DFT results

Si, S_Si, optimal growth conditions for doping, S at -1.14 eV and Si at 0 eV on a chemical-potential scale where the pure elements are 0 | r2SCAN with HSE06 band edges (remark: not checked against measurements) | defect formation energy at the valence band maximum (q = +2) 1.36 eV | defect formation energy at the valence band maximum (q = +1) 1.77 eV | defect formation energy at the valence band maximum (q = 0) 2.60 eV | formation energy ΔEf with the Fermi level at the center of the bandgap 2.34 eV
GaAs:Si (F-43m, [Si] = 1.4×10²¹ cm⁻³, 6.25% of the As sublattice), neutral dopants in a periodic supercell, undoped r2SCAN lattice parameters, without SOC | r2SCAN (remark: not checked against measurements) | number of mobile holes per impurity atom 1
low-density a-InGaZnO4 containing one V_O, ρ = 5.24 g cm⁻³, realization no. 1 of the 168-atom cell | HSE06 (remark: a learned potential made the glass; not checked against measurements; corrected for the glass's own relaxation) | long-range migration barrier from the lowest-energy site, charge state +2 1.37 eV
isolated system of one neutral germanium atom and one neutral yttrium atom, lowest-energy state found, with respect to the isolated atoms | scalar-relativistic r2SCAN (remark: not checked against measurements) | energy relative to the separated atoms at R = 2.2 Å -1.487 eV
amorphous-phase In2O3, O atom (bonded to 4 In; 3.18 Å from the defect) at an O vacancy holding two H (charge 0; as two H on metals; the missing O was bonded to 4 In; nearest metals In at 2.1 Å, In at 2.4 Å, In at 2.7 Å, In at 2.8 Å and In at 3.5 Å) | r2SCAN (remark: such values missed their lab check; a learned potential made the glass; includes a lasting rearrangement of the glass) | C_Q (e²qQ/h) of ¹⁷O -3.22 MHz | EFG tensor asymmetry 0.47
gas-phase reaction Li(NMe2) → Li + NMe2 | a collision-limit estimate on ωB97M(2)//PBE0-D3(BJ) (remark: not checked against measurements) | common logarithm of an upper bound on the high-pressure-limit rate constant in s⁻¹ at 200 °C -9.5 | common logarithm of an upper bound on the high-pressure-limit rate constant in s⁻¹ at 300 °C -4.9 | common logarithm of an upper bound on the high-pressure-limit rate constant in s⁻¹ at 400 °C -1.8
OH-terminated SiO2(101) (α-cristobalite, single silanols, 4.9 OH nm⁻²), etch step (*O)2SnF2 + HF(g) + H2O(g) → (*O)SnF3···*OH + H2O(g) (HF adding across the Sn-O back bond, with H2O as the proton's relay; once the site has reacted with 1 HF; Sn in place of the reacting Si atom; the site also has a dative bond to *OH), lateral cell size: 1.63 nm² | r2SCAN+rVV10 | energy of the highest occupied state of the initial slab, referenced to vacuum -8.36 eV | slab conduction band minimum (CBM) including surface states, relative to vacuum, before reaction -3.53 eV | highest occupied energy level of the slab relative to vacuum after the reaction step and removal of any gaseous product -8.43 eV | E_LUMO of the reacted slab (E_vac = 0, any gas product removed) -2.98 eV
6-cation-layer unsupported (112) slab of anatase TiO2 (space group I41/amd), NH groups replacing surface oxygen one for one, 1 per 29 Å² on each face | HSE06 on r2SCAN+rVV10 geometries (remark: not checked against measurements; these methods wrongly put other TiO2 phases below rutile) | energy relative to the bulk rutile (P42/mnm) phase and free NH3 and H2O at 0 K 346.2 meV per cation | bulk energy difference ΔE (parent crystal minus P42/mnm rutile) -91.7 meV per cation
clean Ru(0001), surface Ru atom (bonded to 9 Ru, and to 2 C and Ru of the adsorbate; 0.2 Å above the adsorbate-free surface's top heavy atom; one of 2 alike) beside intact adsorbed tricarbonyl(1,3-cyclohexadiene)ruthenium, adsorption density 0.99 nm⁻² | PBEsol ΔSCF on r2SCAN+rVV10 geometries (remark: its lab check passed, but had no case like this; at best metastable, as a reacted form is lower) | EB(Ru 3d5/2) (EF = 0, calibrated to one experimental line) 279.72 eV | Ru 3d5/2 relative binding energy (substrate line set to zero) -0.27 eV
gas-phase reaction AsMe2Cl → AsMe2 + Cl | PBE0-D3(BJ) | BDE_298 337.5 kJ mol⁻¹ | reaction entropy at 298 K and 1 bar 132 J/(mol K)
clean Cu(100), ordered monolayer of the phosphonic acid C8H19O3P (R-PO(OH)2 → RPO3* + H2, R = octyl), coverage 3.94 molecules nm⁻², 1 per surface cell | r2SCAN+rVV10 on rev-vdW-DF2 geometries (remark: not checked against measurements) | per-molecule reaction energy ΔEr (from the uncoated surface and gaseous reactant, ΔEr < 0 favorable) -2.29 eV | Φ_bare 4.66 eV
hexagonal GeO2, Ga_Ge | DD-RSH-CAM (remark: the host's gap may be too wide; this method missed its lab check) | (0/−) acceptor level above the valence band 3.59 eV | (0/−) acceptor level below the conduction band 5.08 eV
β-Si3N4(0001) surface terminated with 6.0 Si-H and 6.0 NH groups per nm², reaction aniline → NHPh* + H* (by N-H scission, opening one of the surface's Si-N bonds), 1.50 nm² periodic slab model | rev-vdW-DF2//r2SCAN+rVV10 (remark: not checked against measurements) | reaction energy from the separated reactants to the adsorbed products 1.14 eV
the reaction CH3O* → HCHO* + H* on Ir(211) | harmonic transition-state theory on optB88-vdW//rev-vdW-DF2 (remark: the same calculation in rev-vdW-DF2 missed its lab check on barriers) | log10 of the forward rate constant in s⁻¹ at 200 °C 8.4 | log10 of the forward rate constant in s⁻¹ at 300 °C 9.2 | log10 of the forward rate constant in s⁻¹ at 400 °C 9.7 | common logarithm of the rate constant of the back reaction in s⁻¹ per site, at 300 °C and unit coverages 4.9
zinc-blende SiGe (F-43m), V migration by the interstitial mechanism, an ordered alloy, path: the lowest for long-range travel, charge +2 | r2SCAN (remark: not checked against measurements) | Em(ΔV/V0 = -1.5%, hydrostatic strain) 1.516 eV | Em(ΔV/V0 = +1.5%, hydrostatic strain) 1.379 eV | migration energy at -2% biaxial strain in the (001) plane for the most favorable orientation 1.520 eV | migration energy at +2% biaxial strain in the (001) plane for the most favorable orientation 1.298 eV | migration energy at -1% strain under uniaxial stress along [110], most favorable orientation 1.449 eV | migration energy at +1% strain under uniaxial stress along [110], most favorable orientation 1.404 eV
Zn(C2H5)(acac) adsorbed on the Mo(110) surface, acac: acetylacetonate | RPBE//rev-vdW-DF2 (remark: the same calculation in rev-vdW-DF2 missed its lab check; some starts fell apart, so it may be short-lived) | adsorption energy E_ads (negative = bound) -1.17 eV | reaction energy to form it from solid zinc and gaseous CH4, H2O and H2 6.62 eV